Simulation summary

HISS gives a (110) film of Mg2Sc2MnS6 (about 10 Å thick (on the ordered crystal's own axes), with Te for the outermost S) a theoretical band gap of 2.51 eV.
DFT (PBEsol) gives N_C (next to 4 Si) in GeSi2C2Sn in Pmm2 (sublattice concentration 1/8) a density of states within about 0.4 eV of the Fermi level of 0.193 states/eV per atom.
vdW-DF2 gives neutral He_i in BaCoS2O8 in C2/m (36-atom simulation cell, with respect to the elemental phases) (remark: doubtful: it includes the strain energy of another functional's geometry) a formation energy of 0.17 eV.
DFT (PBEsol) predicts that B2AlIn5Sb4As4 in Imm2 has a volume of 26.1 Å³/atom.
HSE06 hybrid DFT predicts that cesium iridium oxide (Cs4IrO4) in C2/m (remark: doubtful: the run may have ended in a false, metastable or unconverged electronic or spin state) has a magnetic moment of 0.11 μB/atom.
r²SCAN+D3(BJ) gives a sheet of YHBrI in R3m (3 layers) a cleavage energy of 0.24 J/m2.
r²SCAN+SOC predicts that a (100) slab of platinum palladium boride (Pt2PdB) in Cmcm (6.7 Å thick layer) has a work function of 5.17 eV.
PET-OMat-S (machine-learned potential) gives hafnium titanium carbide (HfTi4C5) in C2/m a shear modulus (Hill average) of 156.5 GPa, a Young's modulus (Hill average) of 385.4 GPa, a Poisson's ratio (Hill average) of 0.231, a longitudinal speed of sound in a polycrystal of 8.196 km/s, a transverse speed of sound in a polycrystal of 4.847 km/s and an elastic Debye temperature of 725.1 K.
PBEsol+DMFT gives a (110) slab of intermetallic Ru2Pt2NiAl5 in P4/mmm (8.6 Å thick layer) a theoretical band gap of 0.00 eV.
r²SCAN+rVV10 predicts that neutral Se_i in tantalum titanium platinum selenide (Ta2TiPt2Se10) in P1 (30-atom supercell) has a density of states within about 0.4 eV of the Fermi level of 0.304 states/eV per atom.
DFT-LDA predicts that neutral Si_i in Si7C5Ge2 in Imm2 (28-atom supercell) has a density of states within about 0.4 eV of the Fermi level of 0.128 states/eV per atom.
HSE06 hybrid DFT gives Mo2WPt6Cu3 in Cmmm (remark: doubtful: it includes the strain energy of another functional's geometry) a formation energy of -0.32 eV/atom.
HSE06 hybrid DFT gives Ge_P (8-fold site) in cesium zinc phosphide (CsZn4P3) in P4/mmm (sublattice concentration 1/12) a theoretical widest gap near the Fermi level of 0.595 eV and a theoretical gap between filled and empty levels of 0.000 eV.
DFT (PBEsol) predicts that La3AlO in Cmcm has a volume of 24.7 Å³/atom.
HSE06 hybrid DFT predicts that a (110) slab of intermetallic Pd2Au2Cu in C2/m (10.6 Å thick layer) has a work function of 4.88 eV.
PBEsol+SOC gives Pu2AsP in P4/mmm a magnetic moment of 2.24 μB/atom.